{"compound": "CdC4O4", "space_group": "I4/mcm", "method": "HSE", "computed bandgap [eV]": 2.23}
{"compound": "CrP2O7", "space_group": "P21", "method": "r²SCAN", "E_form [eV per atom]": -2.26}
{"compound": "RaCa3Ti4O12", "space_group": "P4/mmm", "method": "r²SCANh", "computed fundamental gap including spin–orbit effects [eV]": 2.93, "theoretical density [g cm⁻³]": 5.13, "signed distance to the hull of all other phases (positive above) [meV per atom]": 62}
{"compound": "half-Heusler ZrRhBi", "method": "Boltzmann equation in r²SCAN", "off-diagonal fraction κOD/κL at 300 K (BTE, r2SCAN) [%]": 0.36, "lattice thermal conductivity anisotropy ratio κ_max/κ_min at 300 K (BTE, r2SCAN)": 1.00, "lattice thermal conductivity along the least conductive direction at 300 K (BTE, r2SCAN) [W/(m·K)]": 12.85, "⟨Γ/ω⟩ (phonon BTE, r2SCAN, 300 K) [%]": 0.54, "r2SCAN direction-averaged lattice thermal conductivity κL at 300 K [W/(m·K)]": 12.8}
{"compound": "Bi2O2(SO4)", "space_group": "C2/c", "system": "temperature: 300", "method": "Boltzmann equation in PET-MAD, on a structure that the potential relaxed and DFT didn't", "mean ratio of phonon linewidth to phonon frequency at 300 K from the Boltzmann equation with MLIP force constants [%]": 8.80}
{"compound": "pilsenite (Bi4Te3)", "system": "(10-14) face", "method": "r²SCAN+rVV10", "surface energy σ [J m-2]": 0.50}
{"compound": "Hf2Ta2C3", "space_group": "R-3m", "system": "spin-orbit: if heavy", "method": "Ziman's formula (on r²SCAN's electron-phonon coupling, with PBEsol's spin-orbit correction)", "d ln ρe-ph/dT at T = 300 K (r2SCAN, SOC-corrected where applicable) [% per K]": 0.474}
{"compound": "ZrTi3Ge2", "space_group": "I4mm", "method": "r²SCAN", "computed bandgap [eV]": 0.00}
{"compound": "MnFe5", "space_group": "Amm2", "method": "r²SCAN", "mean atomic volume [Å3/atom]": 12.6}
{"compound": "chalcopyrite CuAlSe2", "system": "temperature: 300", "method": "Boltzmann equation in r²SCAN+rVV10", "average κL at 300 K (BTE, r2SCAN) [W/(m·K)]": 6.24, "lattice thermal conductivity along the least conductive direction at 300 K (BTE, r2SCAN) [W/(m·K)]": 6.14, "lattice thermal conductivity anisotropy ratio κ_max/κ_min at 300 K (BTE, r2SCAN)": 1.05, "mean fractional phonon linewidth ⟨Γ/ω⟩ at T = 300 K from vdW-corrected r²SCAN [%]": 1.6}
{"compound": "Mg3IrO6", "space_group": "R-3", "method": "r²SCAN", "theoretical density [g cm⁻³]": 5.54, "cohesion energy [eV per atom]": 5.00}
{"compound": "RhSbTe", "space_group": "P213", "method": "HSE", "minimum vertical separation between the two lowest conduction bands near the CBM (HSE06, up to 5 eV) [eV]": 0.00, "limited conduction-band DOS effective mass from HSE06 [m0]": 2.202}
{"compound": "Li2Cu2MgSi4O12", "space_group": "P-1", "method": "r²SCAN+U", "modulus of elasticity in shear [GPa]": 58, "Young's modulus E [GPa]": 144}
{"compound": "BaSi6N8", "space_group": "Imm2", "method": "r²SCAN", "theoretical density [g cm⁻³]": 3.86, "signed distance to the hull of all other phases (positive above) [meV per atom]": -12, "cohesion energy [eV per atom]": 5.88}
{"compound": "tetragonal Fe2B", "method": "phonons alone in PBEsol, with the spins held in order, at 300 K", "electron mean free path due to electron-phonon scattering at 300 K [nm]": 6.5, "ρph(300 K) [μΩ cm]": 16.53, "experimental value": "resistivity 38 μΩ cm (293 K)"}
{"compound": "Zn2InPN4", "space_group": "Pmn21", "method": "r²SCAN, of the electrons alone, at long wavelengths", "Δn": 0.075, "real part of the refractive index": 2.327}
{"compound": "MgCd4S5", "space_group": "I-4", "method": "strained cells' stresses (r²SCAN+rVV10)", "longitudinal modulus M passed to AMSET [GPa]": 85}
{"compound": "Cd2Ge2AsP3", "space_group": "C2", "method": "r²SCAN+rVV10", "E_form [eV per atom]": -0.15}
{"compound": "MgPd2In3", "space_group": "Cmcm", "method": "r²SCAN", "λ⟨ω²⟩ (r2SCAN, with any SOC correction) [meV²]": 36, "ω_log (r2SCAN, with any SOC correction) [meV]": 10.9}
{"compound": "Tl5As", "space_group": "C2/m", "method": "r²SCAN", "E_form [eV per atom]": 0.01}
{"compound": "ScP5O14", "space_group": "Pnma", "system": "temperature: 300", "method": "Boltzmann equation in PBEsol", "mean relative phonon linewidth at 300 K (BTE, PBEsol) [%]": 2.98, "relative contribution of phonon coherences to the lattice thermal conductivity at 300 K (BTE, PBEsol) [%]": 38.95}
{"compound": "Sr4Cd3Tl", "space_group": "I4/mmm", "system": "(116) surface", "method": "r²SCAN", "work function φ [eV]": 2.85}
{"compound": "Sr3In2P4", "space_group": "Pnnm", "method": "perturbation theory (r²SCAN)", "optical dielectric constant (AMSET input)": 8.5}
{"compound": "CuMn2(PO4)3", "space_group": "P-1", "method": "r²SCAN", "net magnetization [μ_B/atom]": 0.00}